Simulation summary

An O atom (bonded to 2 In and 2 Zn; 3.64 Å from the defect) at interstitial H (charge -1; as a hydroxyl; nearest metals Zn at 2.4 Å, In at 2.6 Å, In at 2.7 Å, Ga at 2.9 Å and Zn at 2.9 Å) in amorphous multicomponent oxide with In, Ga and Zn cations in a mole ratio of 1:1:2 was studied in HSE06 on r²SCAN geometries (remark: such values missed their lab check; a learned potential made the glass; it may ionize in a larger cell; metals trap two of the electrons, and in HSE06 such forms are almost never as stable as charge +1; includes a lasting rearrangement of the glass; the sign means little, as η is near 1), where its quadrupole coupling C_Q of ¹⁷O equals 1.60 MHz.
The point defect Ag_i in cubic CeO2 was studied in r2SCAN (remark: the spin is unsure; a lower state may be missing), where its unpaired electrons (charge +2) equals 1, its unpaired electrons (charge +1) equals 0.0 and its local moment on the Ag atom (charge +2, in its PAW sphere) equals 0.30 μB.
Within HSE06 ΔSCF on r²SCAN geometries, Ta on Cd's site in zinc-blende CdTe [F-43m] (charge +3, atom: Te with 1 Ta at 2.64 Å and 3 Cd at 3.08 Å, 2.6 Å from the defect) (remark: such values missed their lab check, which had only other elements) is found to have a core-level Te 3d binding-energy shift (relative to the perfect crystal) of 1.24 eV.
Within HISS, a single oxygen vacancy near the interface between (100)-oriented orthorhombic HfO2 and the amorphous SiO2 beneath it (3.3 Å into the amorphous SiO2 from interface 2, at a site bonded to 2 Si, Fermi level at the VBM of orthorhombic HfO2, against O2 molecules) (remark: one site in one model; not checked against measurements) is found to have a formation energy (charge +2) of 1.56 eV, a formation energy (charge +1) of 4.43 eV and a formation energy (charge 0) of 5.87 eV.
Within rev-vdW-DF2, the band of the symmetric N-H stretch of hydrogen-bonded NH2 bonded to Si (one mode per cell) at the reacting site after the step Ru(dmbd)(CO)3 → Ru(dmbd)(CO)2* + CO (dmbd = 2,3-dimethylbutadiene) on β-Si3N4(0001) with surface densities of 6.0 nm⁻² for NH2 and 6.0 nm⁻² for NH (in-plane cell area of 1.5 nm²) (remark: not checked against measurements; the product may have lower forms) is found to have an infrared intensity (per cell, field normal to the surface) of 17 km/mol.
the gas-phase reaction CH2CCHNH2 → CH2CCH + NH2 was studied in a collision-limit estimate on ωB97M-V//PBE0-D3(BJ) with Lindemann falloff (remark: not checked against measurements), where its log10 of an upper bound on the rate constant in s⁻¹ (300 °C, in 100 Pa of N2) equals -11.8.
Iridium diffusion via vacancies in orthorhombic RhSi [Pnma] (substitutional on the Rh site, paired with a Rh vacancy, b < a < c setting, chemical potentials limited by the elemental phases or spontaneous vacancy formation, competing compounds neglected) was studied in RPBE on r²SCAN geometries (remark: the same calculation in r2SCAN missed its lab check; diffusion in real samples may be far faster), where its activation energy of diffusion with equilibrium vacancies (Rh-rich) equals 5.34 eV and its activation energy of diffusion with equilibrium vacancies (Si-rich) equals 3.76 eV.
Within r²SCAN+rVV10, BaZrO3 perovskite (1 Al replacing Zr, 1 H interstitial, 8-f.u. cell) (most stable configuration found, stress-free, Pm symmetry, pseudocubic setting (a ≤ b ≤ c)) (remark: not checked against measurements; its symmetry isn't settled) is found to have a lattice constant a of 4.156 Å, a lattice constant b of 4.170 Å, a lattice constant c of 4.179 Å, a volume per formula unit of 72.44 Å³, a mean bond angle at the anions that join octahedra of 176.3 degrees and a largest deviation of a cell angle from 90° of 0.5 degrees.
C_O-C_O in corundum (Al2O3) (charge +1, spin 1/2, about C1 symmetry, nucleus: Al with 5 O at 1.86 to 1.98 Å and 1 C at 2.04 Å, 2.04 Å from the atom with the most spin) was studied in HSE06 (remark: the isotropic part lacks core polarization), where its isotropic ²⁷Al hyperfine coupling a equals 68.8 MHz and its axial ²⁷Al hyperfine coupling b (A∥ = a + 2b) equals 5.57 MHz.
A surface Co atom (bonded to 9 Co, and to S of the adsorbate; 0.1 Å above the adsorbate-free surface's top heavy atom; one of 3 alike) beside reacted SF4 (split into F2S (on Co) and 2 × F (on Co)) on clean Co(0001) (adsorbate coverage of 1.19 per nm²) was studied in r²SCAN ΔSCF on r²SCAN+rVV10 geometries (remark: its lab check passed, but had no case like this; its calibration, in a metal, may not carry over; other products may be lower; about the mean of a spin-split line), where its core-level Co 2p3/2 binding energy (from the Fermi level, calibrated to one measured line) equals 778.47 eV.
Within HSE06+D3(BJ), interstitial H near the h-BN/monolayer WSe2 interface (depth 0.5 Å in 1L-WSe2 (from interface 2), 1 N neighbours at q = +1, 1 B neighbours at q = -1) (remark: one site in one model) is found to have a net spin moment (charge state 0) of 1 μB, a length of the H atom's shortest bond, to Se (charge state 0) of 1.550 Å, an intrinsic atomic orbital (IAO) charge of the H atom (charge state 0) of -0.01 e and a largest Hirshfeld spin of one atom, on W (charge state 0) of 0.58 μB.
Within r²SCAN+rVV10//rev-vdW-DF2, the reaction Al(C2H5)3(g) + 12 Ti(CH3)Cl3(g) → Ti3Al(s) + 9 TiCl4(g) + 9 C2H2(g) + 33/2 H2(g) (remark: this method missed its lab check, putting depositions too far uphill) is found to have an electronic reaction energy of 30.52 eV, a reaction free energy with each gas at 1 bar (200 °C) of 15.52 eV, a reaction free energy with each gas at 1 bar (300 °C) of 13.07 eV and a reaction free energy with each gas at 1 bar (400 °C) of 10.58 eV.
Within DD-r²SCAN, S_O-N_O in baddeleyite-type HfO2 (lowest formation energy configuration for each q) (remark: its two charges lie on unlike sites or axes; not checked against measurements) is found to have a transition level above valence band (+1/-1) of 3.34 eV, a pressure coefficient of the transition level's height above the valence band (+1/-1) of 0 meV/GPa and a pressure coefficient of the transition level's depth below the conduction band (+1/-1) of 8 meV/GPa.
Within PBE0-D3(BJ)/SMD//B3LYP-D4, F⁻-mediated Si–Si scission of SiF3-Si(SiH3)(GeH3)2 (a cluster representing SiGe) in aqueous medium (3 additional explicit H₂O, etchant at 1 mol L⁻¹, associative reaction path) (remark: this method missed its lab check) is found to have a Gibbs energy of the first intermediate relative to the separated reactants (adduct, 25 °C) of -19.4 kJ/mol, a Gibbs energy of the second transition state relative to the separated reactants (Si-O forms, 25 °C) of 9.1 kJ/mol, a Gibbs energy of the second intermediate relative to the separated reactants (adduct, 25 °C) of -4.3 kJ/mol, a Gibbs energy of the third transition state relative to the separated reactants (Si-Si breaks and H transfer, 25 °C) of 30.0 kJ/mol, a Gibbs energy of the third intermediate relative to the separated reactants (with the bond broken and a new group on the center, 25 °C) of 8.3 kJ/mol and a Gibbs energy of the product complex relative to the separated reactants (25 °C) of -94.4 kJ/mol.
An F atom (bonded to Zn of the surface) of reacted NF3 (split into FN (on O) and 2 × F (on Zn)) on pristine (10-10)-oriented slab of wurtzite-phase ZnO (adsorbate coverage of 0.75 per nm²) was studied in r²SCAN on r²SCAN+rVV10 geometries (remark: other products may be lower), where its Bader charge of F (ground state) equals -0.68 e.
The recoil ejection of Cl from the surface of initially clean Al(110) surface with Cl at a coverage of 1.1 × 10¹⁴ cm⁻² (outward normal impulse on an outermost chlorine atom bound to 1 surface aluminum atom, 0.90 nm² simulation cell at 0 K) was studied in r²SCAN+rVV10 on r²SCAN geometries (remark: the same calculation in r2SCAN missed its lab check on differences between elements' cohesive energies), where its frozen-atom removal energy (to take neutral Cl far away with every atom frozen) equals 3.91 eV.
gaseous Mg(OH)(hfac) (name: (hexafluoroacetylacetonato)(hydroxo)magnesium) was studied in ωB97M-V without VV10//ωB97X-D3(BJ) (remark: not checked against measurements), where its mean static electronic polarizability equals 14.3 Å³.
Within HSE06 on r²SCAN+rVV10 geometries, polar orthorhombic (Pca21) HfO2 with Gd on 12.5% of the cation sites and compensating vacancies on 3.12% of the O sites ((111) film at -2% biaxial strain, one quasi-random Hf28Gd4O62 cell, uniform polarization reversal with oxygen crossing the cation planes, through Pbcm) (remark: not checked against measurements) is found to have a switching barrier of 202.8 meV per formula unit.
Within HSE06, C_N-C_N in wurtzite AlN [P63mc] (charge +1, spin 1/2, about Cs symmetry, nucleus: N with 4 Al at 1.86 to 1.90 Å, 3.16 Å from the atom with the most spin, mean of 2 alike) (remark: this charge is never the stable one) is found to have a principal ¹⁴N hyperfine value (smallest in size) of 3.17 MHz, a principal ¹⁴N hyperfine value (middle in size) of 3.22 MHz, a principal ¹⁴N hyperfine value (largest in size) of 7.18 MHz and a core-polarization part of the isotropic ¹⁴N hyperfine coupling of -1.19 MHz.
Within HSE06, Mg_Ga-As_N in wurtzite GaN [P63mc] (charge 0, spin 1/2, about C3v symmetry, nucleus: Ga with 4 N at 1.91 to 1.96 Å, 3.7 Å from the atom with the most spin, mean of 6 alike) is found to have a quadrupole coupling eQVzz/h of ⁶⁹Ga of -11.8 MHz, a field-gradient asymmetry η of 0.61, a net spin on the atom (in its Voronoi cell) of -0.001 electrons and a net p spin on the atom (in its PAW sphere) of -0.001 electrons.
a single Ag adatom at an A step (with a square microfacet) of Ir(111) was studied in transition-state theory on r²SCAN+rVV10 (remark: this method missed its lab check on barriers), where its rate per path of descending the step by a hop (25 °C) equals 6.2e+08 s⁻¹, its rate per path of descending the step by a hop (100 °C) equals 2.9e+09 s⁻¹, its rate per path of descending the step by a hop (250 °C) equals 1.7e+10 s⁻¹ and its rate per path of descending the step by a hop (400 °C) equals 4.4e+10 s⁻¹.
Within HISS, a single H trapped at an O vacancy in amorphous In–Nb–O with an In:Nb cation ratio of 5:1 (mean across sites) (remark: a learned potential made the glass; not checked against measurements) is found to have a reaction energy per H of filling the vacancy from H2 gas (negative if favourable) (charge 0 when empty and +1 when filled, Fermi level at the conduction band minimum) of -0.01 eV and a reaction energy per H of filling the vacancy from H2 gas (negative if favourable) (charge +2 when empty and +1 when filled, Fermi level at the conduction band minimum) of -0.48 eV.
The band of the bend of NH bonded to three Ta (mixed with the symmetric Ta-N stretch of NH bonded to three Ta; the 2nd highest in wavenumber of 3 such; 10 modes per cell) on θ-TaN(0001), with a full layer of NH in the places of the next N (0.9 nm² cell) was studied in r²SCAN+rVV10 (remark: such values missed their lab check in r2SCAN+rVV10; an idealized termination), where its harmonic wavenumber of the band's lowest mode equals 717 cm-1 and its harmonic wavenumber of the band's highest mode equals 729 cm-1.
Within PBE0-D3(BJ)/SMD//B3LYP-D4, the attack of aqueous F⁻ on the oxide of SiGe (modeled by the Ge(OH)F2-OSiH3 cluster) with rupture of the Ge–O bond (3 additional explicit H₂O, etchant at 1 mol L⁻¹, associative reaction path) (remark: this method missed its lab check; the change with temperature is unreliable) is found to have a log10 of the Eyring rate per bond in s⁻¹ (80 °C, 1 mol/L of etchant) of 6.9.
An In atom (bonded to 5 O; 3.92 Å from the defect) at an O vacancy holding one H (charge +1; as H on metal; the missing O was bonded to 1 In and 2 Ga; nearest metals Ga at 1.7 Å, Ga at 2.2 Å, In at 2.3 Å, In at 3.0 Å and Zn at 3.4 Å) in amorphous multicomponent oxide with In, Ga and Zn cations in a mole ratio of 2:1:1 was studied in HSE06 on r²SCAN geometries (remark: such values missed their lab check, which had only other elements; a learned potential made the glass), where its quadrupole coupling C_Q of ¹¹⁵In equals -88 MHz.
the clean p(2×2)-reconstructed Si(100) surface with asymmetric (buckled) dimers after uptake of 13.5 I atoms/nm² (surface area of 1.18 nm² per cell) was studied in HSE06//r²SCAN+rVV10 (remark: a rebuilt layer, which a real surface needn't reach; r2SCAN+rVV10 missed its lab check on level shifts), where its shift of the vacuum level from the unmodified surface (against the potential deep in the slab) equals 0.72 eV.
A C atom (in C8H23HfN4; bonded to 2 H and N, and to 3 W of the surface) of reacted Hf(NMe2)4 (split into C8H23HfN4 (on W) and H (on W)) on clean W(110) (adsorbate coverage of 0.88 per nm²) was studied in r²SCAN ΔSCF on r²SCAN+rVV10 geometries (remark: not checked against measurements; other products may be lower), where its core-level C 1s binding-energy shift (relative to C bonded to 3 H and N in gaseous Hf(NMe2)4, a mean over 8 such atoms, after adding the adsorbate-free surface's work function) equals -0.54 eV, its initial-state part of the C 1s shift (relative to C bonded to 3 H and N in gaseous Hf(NMe2)4, a mean over 8 such atoms, after adding the adsorbate-free surface's work function) equals 2.75 eV and its final-state (screening) part of the C 1s shift (relative to C bonded to 3 H and N in gaseous Hf(NMe2)4, a mean over 8 such atoms, after adding the adsorbate-free surface's work function) equals -3.29 eV.
the aqueous oxidation of the Si-H bond of Si(CH3)3-H (a cluster model of hydrogen-rich SiC or SiCO) by H2O2 (single-step oxidation in 1 M etchant, 3 extra water molecules treated explicitly) was studied in ωB97M-V/C-PCM//B3LYP-D4 (remark: this method missed its lab check), where its Gibbs energy of the reactant complex relative to the separated reactants (25 °C) equals 37.4 kJ/mol and its Gibbs energy of the product complex relative to the separated reactants (25 °C) equals -420.3 kJ/mol.
A Hf atom (bonded to 4 O at 2.02 to 2.18 Å and 1 C at 2.34 Å; 1.8 Å from the defect's centre; 2.4 Å into the monoclinic HfO2(001) from the electrode's outer plane) at an O vacancy (2.1 Å into the monoclinic HfO2(001) from the electrode's outer plane) in a stack of TaC(001)/monoclinic HfO2(001)/TaC(001) was studied in PBEsol ΔSCF on r²SCAN geometries (remark: atoms' shifts narrowly missed their lab check; one small model of the interface; the stack has a lower, rebuilt form; atoms move off their sites; without the defect, a final state screened by an electron from the metal, up to 1 eV under the poorly screened one; a final state screened by an electron from the metal, up to 1 eV under the poorly screened one; the frozen core made Hf's shifts 21% too large in test molecules), where its core-level Hf 4f binding-energy shift (relative to the same atom without the defect) equals -0.20 eV, its initial-state part of the Hf 4f shift (relative to the same atom without the defect) equals -0.17 eV and its final-state (screening) part of the Hf 4f shift (relative to the same atom without the defect) equals -0.03 eV.
An O atom (bonded to 1 In and 2 Ga; 2.95 Å from the defect) (the lower in shift of 2 such) at an O vacancy holding one H (charge +1; as H on metal; the missing O was bonded to 2 In and 1 Ga; nearest metals Ga at 1.9 Å, In at 2.7 Å, Ga at 3.0 Å, Ga at 3.2 Å and In at 3.2 Å) in a-InGaO (In:Ga = 1:2) was studied in r2SCAN (remark: not checked against measurements; a learned potential made the glass; without the cell's charged background, about 0.2 eV higher per unit of positive charge; with the core hole its sign may differ), where its initial-state O 1s binding-energy shift (relative to its element's mean in the defect-free film) equals 0.28 eV and its initial-state O 1s binding-energy shift (relative to the same atom without the defect) equals 0.09 eV.
Within rev-vdW-DF2, a single Fe adatom on diamond(111) passivated by one H per top-layer C atom (remark: the same calculation in r2SCAN+rVV10 missed its lab check on metal adatoms) is found to have an adsorption energy from the free atom (negative if bound) of -0.245 eV.
Within r²SCAN+rVV10, a free-standing (0001) film of hexagonal La2O3, space group P-3m1, 4 cation layers thick (indices based on a 3.9 × 3.9 × 6.1 Å unit cell, 2×2 supercell, coverage of 3 NH3 per 53 Å² on each side) (remark: not checked against measurements) is found to have a change from the bulk in the spacing between cation layers 1 and 2 (counted from the surface, mean of both faces) of -0.1 % and a change from the bulk in the spacing between cation layers 2 and 3 (counted from the surface, mean of both faces) of 0.3 %.